rhombohedral Ti2RhAl2 [R3m]; PBEsol; density of electronic states g(E) within roughly 0.2 eV on either side of the Fermi level: 0.893 states/eV per atom
tetragonal Co4Ni5 [I4/mmm]; r²SCAN; density of electronic states g(E) within roughly 0.2 eV on either side of the Fermi level: 0.889 states/eV per atom; near-EF spin polarization: -69.77 %; largest on-site spin moment: 1.904 Bohr magnetons
orthorhombic Au4In3Sb [Cmmm]; HSE06; density of electronic states g(E) within roughly 0.2 eV on either side of the Fermi level: 0.334 states/eV per atom
orthorhombic Hf3Nb3Ir2 [Pmm2]; WC+SOC; density of electronic states g(E) within roughly 0.2 eV on either side of the Fermi level: 0.849 states/eV per atom
Ba2PtNi3 [R-3m], +1% uniaxial strain along [0001]; PBEsol; density of electronic states g(E) within roughly 0.2 eV on either side of the Fermi level: 0.510 states/eV per atom; energy relative to the unstrained structure: 0.540 meV per atom; axial stress under uniaxial loading (tensile positive): 0.873 GPa
tetragonal Sr2IrPt3In4 [P-4m2], on the lattice of Sr2IrPt3Al4; r2SCAN+SOC (remark: doubtful); density of electronic states g(E) within roughly 0.2 eV on either side of the Fermi level: 0.366 states/eV per atom
Hg2PoTe [P4/mmm], +3% uniaxial strain along [110], other dimensions held; HSE06; density of electronic states g(E) within roughly 0.2 eV on either side of the Fermi level: 0.487 states/eV per atom; avg. Fermi velocity vF: 7.568 10⁵ m/s; axial stress under uniaxial loading (tensile positive): 2.364 GPa
tetragonal Tl2PBi [I-42d], +4.5% shear strain between [001] and [110]; r²SCAN; density of electronic states g(E) within roughly 0.2 eV on either side of the Fermi level: 0.102 states/eV per atom; energy relative to the unstrained structure: 4.729 meV per atom; shear stress component: 0.975 GPa
tetragonal LaYBiO2 [P4/mmm]; PBEsol; density of electronic states g(E) within roughly 0.2 eV on either side of the Fermi level: 0.136 states/eV per atom
Fe7Si [I4/mmm]; r²SCAN; density of electronic states g(E) within roughly 0.2 eV on either side of the Fermi level: 0.634 states/eV per atom; near-EF spin polarization: -43.38 %; largest on-site spin moment: 2.629 Bohr magnetons
trigonal Au4Ga3P3 [P3m1]; PBEsol; density of electronic states g(E) within roughly 0.2 eV on either side of the Fermi level: 0.335 states/eV per atom
Ti2CrRh [P4/mmm]; PBEsol; density of electronic states g(E) within roughly 0.2 eV on either side of the Fermi level: 0.777 states/eV per atom; avg. Fermi velocity vF: 3.118 10⁵ m/s
monoclinic AlBPSb [Pm], -3% biaxial strain in the (001) plane; SCAN; density of electronic states g(E) within roughly 0.2 eV on either side of the Fermi level: 0.168 states/eV per atom; energy relative to the unstrained structure: 16.29 meV per atom; average in-plane stress (tensile positive): -4.311 GPa
orthorhombic chromium ditelluride [Pnnm]; r²SCAN (remark: not the ground state); density of electronic states g(E) within roughly 0.2 eV on either side of the Fermi level: 0.556 states/eV per atom; largest on-site spin moment: 3.139 Bohr magnetons
monoclinic Hf2ZrTiN4 [C2/m], +2% uniaxial strain along [100]; r²SCAN; density of electronic states g(E) within roughly 0.2 eV on either side of the Fermi level: 0.353 states/eV per atom; energy relative to the unstrained structure: 4.934 meV per atom; axial stress under uniaxial loading (tensile positive): 7.186 GPa
trigonal Cs2NaVI6 [P-3m1]; r2SCAN+SOC (remark: doubtful: the run may have ended in a false, metastable or unconverged electronic or spin state); density of electronic states g(E) within roughly 0.2 eV on either side of the Fermi level: 0.558 states/eV per atom
tetragonal LaSc4Ga5 [P4/mmm]; MS2; density of electronic states g(E) within roughly 0.2 eV on either side of the Fermi level: 0.461 states/eV per atom
tetragonal LaNiSnGe2 [I4mm]; PBEsol+SOC; density of electronic states g(E) within roughly 0.2 eV on either side of the Fermi level: 0.274 states/eV per atom
tetragonal ordered Ta0.1Nb0.9 [P4/mmm]; LDA+SOC; density of electronic states g(E) within roughly 0.2 eV on either side of the Fermi level: 1.608 states/eV per atom
TiZnSn [P63/mmc], on the lattice of TiZnAl; r2SCAN+D3(BJ)-ATM; density of electronic states g(E) within roughly 0.2 eV on either side of the Fermi level: 0.972 states/eV per atom
tetragonal WNi4Al3 [I4/mmm], -2% uniaxial strain along [001]; r2SCAN+rVV10; density of electronic states g(E) within roughly 0.2 eV on either side of the Fermi level: 0.460 states/eV per atom; energy relative to the unstrained structure: 2.300 meV per atom; axial stress under uniaxial loading (tensile positive): -3.401 GPa
tetragonal Ru4Mo3 [I4/mmm], on the lattice of W4Mo3; r²SCAN (remark: doubtful); density of electronic states g(E) within roughly 0.2 eV on either side of the Fermi level: 1.101 states/eV per atom
SrMgAg2In2 [P-3m1], +1% biaxial strain in the (0001) plane; HSE06; density of electronic states g(E) within roughly 0.2 eV on either side of the Fermi level: 0.376 states/eV per atom; average in-plane stress (tensile positive): 1.231 GPa
Pd4Co5Ni [P-6m2]; MS-B86bl; density of electronic states g(E) within roughly 0.2 eV on either side of the Fermi level: 0.911 states/eV per atom; near-EF spin polarization: -63.26 %; largest on-site spin moment: 1.961 Bohr magnetons
Fe3Pt2Pd3 [P-4m2]; PBEsol; density of electronic states g(E) within roughly 0.2 eV on either side of the Fermi level: 0.923 states/eV per atom; near-EF spin polarization: -48.17 %; largest on-site spin moment: 3.013 Bohr magnetons
tetragonal VNbWRu3 [P4mm], +1.6% biaxial strain in the (001) plane; OFR2; density of electronic states g(E) within roughly 0.2 eV on either side of the Fermi level: 0.918 states/eV per atom
orthorhombic HgSnSeTe [Amm2]; LDA; density of electronic states g(E) within roughly 0.2 eV on either side of the Fermi level: 0.379 states/eV per atom; avg. Fermi velocity vF: 9.538 10⁵ m/s
Ti2Ru7 [Fmmm]; r2SCAN+SOC; density of electronic states g(E) within roughly 0.2 eV on either side of the Fermi level: 1.204 states/eV per atom
trigonal TiCo2As2 [P-3m1]; r2SCAN+rVV10; density of electronic states g(E) within roughly 0.2 eV on either side of the Fermi level: 0.738 states/eV per atom
trigonal Sc2TiN3 [P-3m1]; HSE06; density of electronic states g(E) within roughly 0.2 eV on either side of the Fermi level: 0.167 states/eV per atom
monoclinic Ca2IrInO6 [C2/m]; r2SCAN+rVV10; density of electronic states g(E) within roughly 0.2 eV on either side of the Fermi level: 0.411 states/eV per atom; near-EF spin polarization: -99.90 %; largest on-site spin moment: 1.165 Bohr magnetons
cubic Cu7Ge [Fm-3m]; rMS-RPBEl (remark: doubtful); density of electronic states g(E) within roughly 0.2 eV on either side of the Fermi level: 0.289 states/eV per atom